First-principles data

Task: estimate the PBE0-D3(BJ)/SMD//B3LYP-D4 result for the oxidative attack of aqueous HO₂⁻ on the Ge–Si bond of the Ge(OH)₃–SiH₃ cluster model of SiGe (multistep oxidation in 1 M etchant with 3 extra explicit solvent waters) (remark: this method missed its lab check).
Answer: ΔG_TS3 (relative to separated reactants, Ge-O formation, O-O cleavage, T = 25 °C) 4.6 kJ/mol

Task: estimate the RPBE ΔSCF on r2SCAN+rVV10 geometries result for a surface Pt atom (bonded to 9 Pt, and to O of the adsorbate; level with the adsorbate-free surface's top heavy atom) beside intact adsorbed iPrOH on bare Pt(111) (coverage 0.94 per nm²).
Answer: binding energy of the Pt 4f7/2 photoemission line (zero at the Fermi level, calibrated using one measured line) 70.95 eV and Pt 4f7/2 core-level shift with respect to the substrate line -0.12 eV

Task: estimate the r2SCAN on r2SCAN+rVV10 geometries result for an N atom (in C4H13N2Si; bonded to 2 H and Si) of the adsorbed product of the step N-SiH2(NEt2)* + NH2 → N-SiH(NH2)(NEt2)* + H (earlier: SiH2(NEt2)2 binds at N-H and loses NEt2 as HNEt2) on β-Si₃N₄(0001) surface with 6.0 NH₂ and 6.0 NH groups per nm² (θ = 0.67 nm⁻²) (remark: the product may have lower forms).
Answer: net Bader charge of the nitrogen atom in the ground state -1.63 e, net Bader charge of the core-ionized nitrogen atom, core-hole charge included -1.39 e and gain in QTAIM electron population of the adsorbate due to the core hole (exaggerates the charge transfer) 0.12

Q: What does transition-state theory on r2SCAN+rVV10 give for the reaction Sn-O + H2O → Sn-OH + H-O of one molecule with one Sn-O bond in glassy ZnSnO₃ (a single bond of length 2.02 Å selected for low TS energy, target Sn bound to 5 O, departing O bound to 1 Zn plus 2 Sn at 117° and 141° from the bond) (remark: not checked against measurements; a learned potential made the glass; other bonds change too; may be several orders of magnitude too high; the search is unsure in glasses with a metal; rough, as the saddle's unstable mode wasn't resolved; the energy may include a settling of the glass; no tunnelling or back reaction)?
A: The log10 of the number of reactions per bond per second at 25 °C when equilibrated with the gas at 1 bar is -1.3.

Task: estimate the HSE06 on r2SCAN geometries result for an O atom (bonded to 2 In and 2 Ga; 3.66 Å from the defect) at an O vacancy with one H 2.2 Å away (charge -1; as H on metal; the missing O was bonded to 3 Ga; the metals nearest to the vacant site are Ga at 1.5 Å, Ga at 1.6 Å, Ga at 2.2 Å, In at 3.2 Å and Ga at 3.4 Å) in amorphous indium gallium oxide with an atomic In:Ga ratio of 1:5 (remark: such values missed their lab check; a learned potential made the glass; metals trap two of the electrons, and in HSE06 such forms are almost never as stable as charge +1).
Answer: oxygen-17 quadrupolar coupling C_Q -2.19 MHz

Task: estimate the ωB97M-V//ωB97X-D3(BJ) result for gaseous Cr(CO)5(NH3) (name: amminepentacarbonylchromium).
Answer: cation energy change on optimisation from the neutral molecule's geometry -0.43 eV and adiabatic minus vertical energy of the anion (relaxed anion is a loose complex of fragments) -0.54 eV

Task: estimate the G0W0@ωB97X-D3(BJ)//ωB97X-D3(BJ) result for gaseous TiCl3(Me-amd) (name: trichloro(N,N'-dimethylacetamidinato)titanium) (remark: not checked against measurements).
Answer: electron binding energy of occupied level 7, numbered downward from the highest with degenerate levels taken together 12.5 eV, electron binding energy of occupied level 8, numbered downward from the highest with degenerate levels taken together 12.6 eV, electron binding energy of occupied level 9, numbered downward from the highest with degenerate levels taken together 12.9 eV, electron binding energy of occupied level 10, numbered downward from the highest with degenerate levels taken together 14.4 eV, electron binding energy of occupied level 11, numbered downward from the highest with degenerate levels taken together 14.9 eV and electron binding energy of occupied level 12, numbered downward from the highest with degenerate levels taken together 15.2 eV

Task: estimate the RPBE result for a-Al₂O₃/a-SiO₂ interface with a nearby oxygen vacancy (0.5 Å into the amorphous SiO2 from interface 1, total charge 0, reaction: the O vacancy + H2 → 2 H on its cations) (remark: one path at one site in one model; not checked against measurements).
Answer: forward reaction barrier 2.58 eV, energy of the transition state relative to the final state 2.53 eV and reaction energy 0.05 eV

Q: What does HSE06 give for Mn on Ga's site next to a vacancy of N in wurtzite GaN (P63mc) (charge +3, spin 2, about Cs symmetry, nucleus: Ga with 4 N at 1.92 to 1.99 Å, 3.13 Å from the atom with the most spin, mean of 2 alike)?
A: The net spin within the atom's Voronoi cell is 0.002 electrons and the spin-up minus spin-down s occupation in the atom's PAW sphere is 0.002 electrons.

Q: What does HSE06-D3(BJ)//r2SCAN+rVV10 with a ωB97M-V cluster correction give for the reaction H2O(g) → OH* + H* (dissociative adsorption) at the two atoms of one dimer (bare Ge and bare Ge) on Cl/Ge(001)-(2×1), Cl-covered everywhere but the reaction site (slab model with a 2.56 nm² lateral cell) (remark: r2SCAN+rVV10 missed its lab check on barriers)?
A: The barrier height referenced to the adsorbed state is 1.41 eV, the transition-state energy relative to the separated reactants is 0.22 eV and the ΔE‡_rev is 1.62 eV.

Q: What does r2SCAN give for Sc on Hf's site next to a vacancy of O in HfZrO4 (Pc) (polar orthorhombic phase, Hf and Zr in alternate (001) planes, charge -1, on the O site with 2 Hf at 2.13 to 2.25 Å and 2 Zr at 2.13 to 2.26 Å) (remark: such values missed their lab check, which had only other elements)?
A: The Zr 3d binding energy shift relative to defect-free bulk in the initial-state approximation (single atom 2.7 Å from the defect centre) is -0.57 eV and the Zr 3d binding energy shift relative to defect-free bulk in the initial-state approximation (single atom 2.9 Å from the defect centre) is -0.44 eV.

Q: What does binary-encounter-Bethe (BEB) theory on Hartree-Fock orbitals with an ωB97M-V threshold give for gaseous GaMe(OMe) (name: methoxo(methyl)gallium) (remark: this method missed its lab check)?
A: The maximum total ionisation cross section by electron impact is 10.4 Å².

Q: What does CCSD(T)//ωB97X-D3(BJ) give for the gas-phase dissociative electron attachment e⁻ + ZnMe(SiCl3) → ZnMe⁻ + SiCl3 (remark: not checked against measurements)?
A: The thermochemical threshold at 0 K is 2.34 eV.

Q: What does r2SCAN give for an In atom (bonded to 5 O and 1 H; to 5 O without the defect; 2.42 Å from the defect) at an O vacancy with one H 2.4 Å away (charge -1; as H on metal; the missing O was bonded to 1 In and 2 Zn; the metals nearest to the vacant site are Zn at 1.5 Å, Zn at 1.6 Å, In at 2.4 Å, Zn at 2.8 Å and Zn at 2.9 Å) in amorphous mixed oxide of indium, gallium and zinc in the atomic proportions 5:1:6 (remark: not checked against measurements; a learned potential made the glass; it may ionize in a larger cell; metals trap two of the electrons, and in HSE06 such forms are almost never as stable as charge +1; without the cell's charged background, about 0.2 eV higher per unit of positive charge; with the core hole its sign may differ)?
A: The In 1s XPS binding energy shift (initial-state approximation) referenced to the mean of all In sites in the defect-free film is 0.07 eV and the change in the atom's initial-state In 1s binding energy on introducing the defect is 0.21 eV.

Task: estimate the binary-encounter-Bethe (BEB) theory on G0W0 levels//ωB97X-D3(BJ) result for gaseous P(NCO)3 (name: tris(isocyanato)phosphine) (remark: not checked against measurements).
Answer: Maxwellian-averaged ionization rate coefficient at an electron temperature of 2 eV 2.2e-16 m³/s, Maxwellian-averaged ionization rate coefficient at an electron temperature of 3 eV 2e-15 m³/s, Maxwellian-averaged ionization rate coefficient at an electron temperature of 5 eV 1.5e-14 m³/s and Maxwellian-averaged ionization rate coefficient at an electron temperature of 10 eV 9.2e-14 m³/s

Q: What does PBEsol on r2SCAN+rVV10 geometries give for a zero-bias junction of FE Hf₀.₅Zr₀.₅O₂(001) (Pca2_1) with Ta-terminated TaN(111) on both sides (8 cation planes (ordered alloy), rock-salt TaN under strain to fit the film, abrupt single-domain interfaces, polarization taken relative to cubic fluorite, top interface missing 1/2 O per outermost cation, polarized away from the top interface) (remark: the same calculation in HSE06 missed its lab check; an electrode reconstructed)?
A: The conduction-band offset from the electrode Fermi level (P away from the interface) is 1.06 eV, the Φ_n (P pointing toward the interface) is 1.57 eV, the E_F − E_V at the interface that the polarisation points away from is 2.99 eV and the hole Schottky barrier height with polarization pointing toward the interface is 2.48 eV.

Task: estimate the HSE06 result for B substituting for C close to the interface of SiO₂ with the polar 4H-SiC surfaces (1.3 Å into the 4H-SiC from interface 1, the Si face, (0001), of 4H-SiC against SiO2, at a site bonded to 4 Si, Fermi level at the VBM of 4H-SiC, against α-rhombohedral B and graphite) (remark: one site in one model; includes a wider rearrangement of the stack; not checked against measurements).
Answer: defect formation energy in charge state +1 3.32 eV

Task: estimate the ωB97M-V/SMD//B3LYP-D4 with no outer waters result for WO₂(C₂H₃O₂)₂(OH)(H₂O)⁻ (aq) (distorted octahedral, singlet, ligand bound by 2 carboxyl O; ligand, in any protonation state: acetate).
Answer: E_HOMO -10.198 eV, lowest unoccupied molecular orbital (LUMO) energy (state may be diffuse) 0.740 eV, continuum-model energy of solvation -308.5 kJ/mol and dipole moment about the center of mass 13.29 D

Q: What does r2SCAN give for an O atom (bonded to 1 In and 2 Ga at 1.85 to 2.06 Å) in amorphous indium gallium oxide with an atomic In:Ga ratio of 1:2 (sample 5, generated by quenching, no defect introduced) (remark: such values missed their lab check; a learned potential made the glass)?
A: The oxygen-17 quadrupolar coupling C_Q is 6.75 MHz and the quadrupolar asymmetry is 0.47.

Q: What does TASK on r2SCAN+rVV10 geometries give for a short-circuited Au(111)/ZrO₂(001)/Au(111) capacitor with a polar Pca2_1 film (film: 8 cation layers, single domain, electrodes: FCC Au strained to film, interfaces: abrupt, polarization reference: cubic fluorite) (remark: not checked against measurements; an electrode reconstructed)?
A: The electric field in the film perpendicular to the interfaces (positive in the polarisation direction) is 1.0 MV/cm.

Task: estimate the r2SCAN result for an O atom (bonded to 1 Ga and 2 Zn; 2.95 Å from the defect) at interstitial H (charge -1; as H on metal; nearest metals Ga at 1.5 Å, Ga at 3.3 Å, Zn at 3.3 Å, Ga at 3.3 Å and Ga at 3.4 Å) in amorphous Ga-Zn oxide (Ga:Zn = 2:1) (remark: not checked against measurements; a learned potential made the glass; usually not the lowest form at this charge; includes a lasting rearrangement of the glass; without the cell's charged background, about 0.2 eV higher per unit of positive charge; with the core hole its sign may differ).
Answer: O 1s XPS binding energy shift (initial-state approximation) referenced to the mean of all O sites in the defect-free film -0.65 eV and change in the atom's initial-state O 1s binding energy on introducing the defect 0.17 eV

Task: estimate the LAK on r2SCAN geometries result for an In atom (neighbours O at 2.16, 2.18, 2.20, 2.20, 2.22 and 2.30 Å; nearest metal In at 3.18 Å; 5.02 Å from the defect) at an O vacancy with one H 3.6 Å away (charge 0; as H on metal; the missing O was bonded to 3 In and 1 Ga; the metals nearest to the vacant site are Zn at 1.7 Å, Ga at 1.8 Å, In at 2.5 Å, Zn at 2.9 Å and Zn at 3.5 Å) in amorphous mixed oxide of indium, gallium and zinc in the atomic proportions 3:1:2 (remark: a learned potential made the glass; this form is never the stable one in HSE06).
Answer: s-like net spin within the atom's PAW radius 0.006 electrons, p contribution to the atom's net spin in its projector augmented-wave (PAW) sphere 0.004 electrons and l = 2 spin population in the atom's PAW augmentation sphere 0.001 electrons

Task: estimate the PBEsol on rescaled r2SCAN geometries result for a free-standing 1.1 nm thick (100) film of CuAl2 (I4/mcm) (11 atomic layers, both faces Al-terminated and cut 1.09 Å above the next Al layer, with 3.5 Cl atoms/nm² adsorbed in an ordered layer on the top face, 300 K, current along [001]) (remark: not checked against measurements; partly reconstructed from the ideal cut).
Answer: ballistic conductance per unit width 12.3 G₀/nm, G_ballistic/A 0.867 ×10¹⁵ S/m², ballistic conductance per unit area relative to bulk 0.758, electrical conductivity normalized to the bulk value for the same constant relaxation time 0.597 and ballistic conductance normalised by that of the bare film for the same transport direction 0.856

Q: What does r2SCAN+rVV10 give for AlN, layered hexagonal, buckling suppressed by constraint, cation-site dopants In (16.7%) and Gd (16.7%) (0 GPa, Al₃₂In₈Gd₈N₄₈ quasirandom supercell, single configuration) (remark: not checked against measurements)?
A: The unit-cell dimension a is 3.477 angstrom and the c is 4.554 angstrom.

Q: What does ωB97M-V/SMD//B3LYP-D4 give for the first transition state in the aqueous cleavage of the Ge-Ge bond of Ge(OH)2F-GeH3 (a cluster model of germanium) by water (3 further explicit waters, in pure water, associative path; at this point: Ge-O forms and 2 H transfers)?
A: The Wiberg bond order between the central Ge and the leaving Ge is 0.90, the IAO charge on the central Ge atom is 1.37 e, the IAO partial charge of the leaving germanium atom is 0.25 e and the Wiberg bond index of the forming Ge–O bond is 0.49.

Q: What does HSE06 give for Si on Al's site in α-Al2O3 (R-3c) (net spin 0 μB at charge -1 and 1 μB at charge -2) (remark: it has rearranged away from the named sites; from an extrapolated curve; such values missed their lab check)?
A: The energy released on relaxing charge state -2 from the equilibrium geometry of charge state -1 to its own is 2.73 eV and the HR factor, q = -2, starting at the q = -1 geometry is 62.

Task: estimate the HSE06 ΔSCF result for an O atom (bonded to 2 Si at 1.62 Å with an angle of 132°; 3.2 Å from the defect's centre; 3.0 Å into the amorphous SiO2 from the interface) at a Si dangling bond (backed by three Si, a model of the Pb1 centre) with added CH3 (charge 0; 0.5 Å into the amorphous SiO2 from the interface) in a stack of SiO2 on Si(001) (remark: atoms' shifts narrowly missed their lab check; one small model of the interface).
Answer: O 1s core-level shift (CLS) referenced to the same atom in the defect-free cell -0.02 eV

Task: estimate the HISS result for extra O atom at an interstitial site near the amorphous HfO₂/amorphous In₂O₃ interface (in amorphous HfO₂, 3.4 Å away from interface 2, relaxed coordination 3 × Hf + 1 × O in charge state 0 and 3 × Hf in charge state -2) (remark: one site in one model; a metastable level in HSE06; its depth differs with its charge; the same calculation in HSE06 missed its lab check).
Answer: (-1/-2) charge transition level above the a-In₂O₃ VBM 2.44 eV

Q: What does ωB97M-V//ωB97X-D3(BJ) give for the gas-phase reaction Ru(C2H5)Cp(CO)2 + Si(CH3)(OSiH3)3 → Ru(C2H5)(CH3)(CO)2 + Si(OSiH3)3(cyclo[CHCHCHCHCH]) (second reactant: a molecular model of a methyl; surface modeled: a low-k organosilicate) (remark: not checked against measurements; another of the model's groups binds in the highest saddle, which may lie too low; part of the path wasn't followed, so the barrier may be higher)?
A: The enthalpy barrier at 298 K with respect to the free reactants on the singlet potential energy surface is 251.3 kJ/mol.

Task: estimate the rev-vdW-DF2 result for the reaction TiCp2* → Ti(Cp)* + (Cp)* on N/Ti-terminated TiN(100) (remark: this method missed its lab check; the saddle has no imaginary mode on a rigid slab; DFT didn't follow the whole path).
Answer: barrier height from the adsorbed reactant to the transition state 0.57 eV

Task: estimate the r2SCAN result for InGaZnO₄ in the R3m structure with 11.1% Y occupancy of the Ga positions (dopant density 1.4×10²¹ cm⁻³) (host crystal with unmixed Ga and Zn layers at its undoped r2SCAN lattice constants, regularly spaced neutral dopants, without spin-orbit effects) (remark: the same calculation in HSE06 missed its lab check).
Answer: theoretical doped-minus-undoped band gap difference using the host-like band edges 0.114 eV

Task: estimate the optB86b-vdW on r2SCAN geometries result for Cd on Sc's site in Al3Sc (Pm-3m) (rich limits set by the pure elements or spontaneous vacancies, ignoring other compounds) (remark: not checked against measurements).
Answer: heat of solution of bulk cadmium at the Al-rich limit 1.39 eV and heat of solution of bulk cadmium at the Sc-rich limit 3.31 eV